## Na$_{3}$Ce$_{2}$NpTe$_{6}$ (C2/m), 237Np Mössbauer spectrum
r2SCAN+rVV10 results
Np IS vs. NpAl$_{2}$: 24 mm/s

## TlAgNpCl$_{6}$ (P$\bar{3}$1c), 237Np Mössbauer spectrum
r2SCAN results
Np IS vs. NpAl$_{2}$: -4 mm/s

## Rb2LaNpS4 (P2/m), 237Np Mössbauer spectrum
r2SCAN+rVV10 results
Np IS vs. NpAl$_{2}$: 23 mm/s

## LiCuNpO$_{4}$ (Imma), 237Np Mössbauer spectrum
r2SCAN results
Np IS vs. NpAl$_{2}$: -46 mm/s

## In3NpF7 (Cm), 237Np Mössbauer spectrum
r2SCAN results
Np IS vs. NpAl$_{2}$: -6 mm/s

## Cs4ScNp3S8 (R-3m), 237Np Mössbauer spectrum
r2SCAN+rVV10 results
Np IS vs. NpAl$_{2}$: 21 mm/s

## Ac$_{3}$NpO$_{7}$ (Cmcm), 237Np Mössbauer spectrum
r2SCAN results
Np IS vs. NpAl$_{2}$: -35 mm/s

## AgNp$_{2}$I$_{8}$ (C2/m), 237Np Mössbauer spectrum
r2SCAN+rVV10 results
Np IS vs. NpAl$_{2}$: 28 mm/s